Computed values

c-In₂O₃, carbon atom occupying an oxygen lattice site (C_O), charge +3, spin 1/2, about C1 symmetry, nucleus: In with 5 O at 2.09 to 2.18 Å, 4.19 Å from the atom with the most spin / r2SCAN on HSE06 geometries (remark: this charge is never the stable one) / NQCC of ¹¹⁵In: 306 MHz / net unpaired spin inside the atomic Voronoi polyhedron: 0.015 electrons